Calculated properties

DFT-LDA run on Ca6NiAs2(10-10) surface in P-62m, hexagonal, thickness t = 13.6 Å (remark: doubtful: it includes the strain energy of another functional's geometry) finished: surface energy = 0.57 J/m²
SevenNet-l3i5 (machine-learned potential) run on Cd2HgS2Se(100) surface in Cmc21, orthorhombic, thickness t = 6.3 Å finished: surface energy = 0.30 J/m²
r2SCAN meta-GGA run on IrPt2 in P-3m1, (10-10) surface, 21.5 Å film finished: surface energy = 2.08 J/m²
HSE06 hybrid DFT run on BaCuBiSe3(010) surface in P21/m, monoclinic, thickness t = 10.4 Å finished: surface energy = 0.49 J/m²
PET-OMat-S (machine-learned potential) run on Ag8Sn in I4/mmm, (001) surface, 8.1 Å film finished: surface energy = 0.76 J/m²
r2SCAN+SOC run on TiPt5(100) surface in Cmmm, orthorhombic, thickness t = 7.7 Å finished: surface energy = 2.32 J/m²
r2SCAN meta-GGA run on MgSc2Ir(110) surface in Fm-3m, cubic, thickness t = 4.7 Å finished: surface energy = 1.23 J/m²
DFT (PBEsol) run on NbW4(110) surface in C2/m, monoclinic, thickness t = 12.7 Å finished: surface energy = 3.77 J/m²
DFT-LDA run on NbNi2Si2(100) surface in I4/mmm, tetragonal, thickness t = 7.2 Å (remark: doubtful: it includes the strain energy of another functional's geometry) finished: surface energy = 2.72 J/m²
DFT-LDA run on V2NiCu in P4/mmm, (110) surface, 3.5 Å film (remark: doubtful: it includes the strain energy of another functional's geometry) finished: surface energy = 2.75 J/m²
SCAN run on AlNbO4 in P21212, (010) surface, 9.9 Å film (remark: doubtful: it includes the strain energy of another functional's geometry) finished: surface energy = 1.34 J/m²
TM run on WCo2Ni(100) surface in I4/mmm, tetragonal, thickness t = 9.0 Å (remark: doubtful: it includes the strain energy of another functional's geometry) finished: surface energy = 3.77 J/m²
SG4 run on Sb4SeTe5(100) surface in Imm2, orthorhombic, thickness t = 8.7 Å (remark: doubtful: it includes the strain energy of another functional's geometry) finished: surface energy = 0.23 J/m²
DFT-LDA run on YSc2Ir3(110) surface in P4/mmm, tetragonal, thickness t = 9.1 Å (remark: doubtful: it includes the strain energy of another functional's geometry) finished: surface energy = 1.96 J/m²
PET-OMat-S (machine-learned potential) run on Sc5RhAu4(110) surface in P4/mmm, tetragonal, thickness t = 7.0 Å finished: surface energy = 1.10 J/m²
PET-OMAD-S (machine-learned potential) run on HfAgCuIn(110) surface in F-43m, cubic, thickness t = 11.5 Å finished: surface energy = 1.25 J/m²